Formula; Space group; Method; Result
Ti3IrSi4; Pm; PET-MAD-S 1.6 (machine-learned potential); "shear modulus (Hill average) 76.77 GPa; Young's modulus (Hill average) 195.9 GPa; Poisson's ratio (Hill average) 0.276"
InGaScAlO6; R3; MACE-MPA-0 (machine-learned potential); "shear modulus (Hill average) 81.44 GPa; Young's modulus (Hill average) 210.1 GPa; elastic constant C11 322.4 GPa; elastic constant C12 150.1 GPa; elastic constant C13 91.24 GPa; elastic constant C33 231.6 GPa"